First-principles data

Calculations on Co65Fe22Nb13 metallic glass with DFT-r2SCAN (remark: a learned potential made the glass; some cells are partly ordered; this method failed its lab check) yield a lattice thermal conductivity at 300 K of 0.93 W/m·K. With DFT-r2SCAN, we obtain for Co67B33 metallic glass (remark: a learned potential made the glass; this method failed its lab check) a lattice thermal conductivity at 300 K of 0.87 W/m·K. With DFT-r2SCAN, we obtain for amorphous Co66B18Hf16 (remark: a learned potential made the glass; this method failed its lab check) a lattice thermal conductivity at 300 K of 0.62 W/m·K. With DFT-r2SCAN, we obtain for amorphous Co34Fe29B24Ta13 (remark: a learned potential made the glass; this method failed its lab check) a lattice thermal conductivity at 300 K of 0.64 W/m·K. Calculations on amorphous Co78Hf14Nb8 with DFT-r2SCAN (remark: a learned potential made the glass; this method failed its lab check) yield a lattice thermal conductivity at 300 K of 0.65 W/m·K. With DFT-r2SCAN, we obtain for Fe73Co15B12 metallic glass (remark: a learned potential made the glass; some cells are partly ordered; this method failed its lab check) a lattice thermal conductivity at 300 K of 1 W/m·K. With DFT-r2SCAN, we obtain for Hf75Fe25 metallic glass (remark: a learned potential made the glass; this method failed its lab check) a lattice thermal conductivity at 300 K of 0.45 W/m·K. With DFT-r2SCAN, we obtain for Fe61B34W5 metallic glass (remark: a learned potential made the glass; this method failed its lab check) a lattice thermal conductivity at 300 K of 0.74 W/m·K. With DFT-r2SCAN, we obtain for amorphous Fe57B20P13Co10 (remark: a learned potential made the glass; this method failed its lab check) a lattice thermal conductivity at 300 K of 0.80 W/m·K. With DFT-r2SCAN, we obtain for Fe77B13Mo10 metallic glass (remark: a learned potential made the glass; this method failed its lab check) a lattice thermal conductivity at 300 K of 0.89 W/m·K. With DFT-r2SCAN, we obtain for Co55B22Al18Sc5 metallic glass (remark: a learned potential made the glass; this method failed its lab check) a lattice thermal conductivity at 300 K of 0.79 W/m·K. With DFT-r2SCAN, we obtain for Fe55P24Co21 metallic glass (remark: a learned potential made the glass; this method failed its lab check) a lattice thermal conductivity at 300 K of 0.89 W/m·K. Calculations on Fe69Si17B14 metallic glass with DFT-r2SCAN (remark: a learned potential made the glass; this method failed its lab check) yield a lattice thermal conductivity at 300 K of 0.89 W/m·K. With DFT-r2SCAN, we obtain for Fe67Ta20Co13 metallic glass (remark: a learned potential made the glass; some cells are partly ordered; this method failed its lab check) a lattice thermal conductivity at 300 K of 0.64 W/m·K. With DFT-r2SCAN, we obtain for Co56Fe22Nb17B5 metallic glass (remark: a learned potential made the glass; this method failed its lab check) a lattice thermal conductivity at 300 K of 0.88 W/m·K. Calculations on Fe60Ni20B20 metallic glass with DFT-r2SCAN (remark: a learned potential made the glass; this method failed its lab check) yield a lattice thermal conductivity at 300 K of 0.94 W/m·K.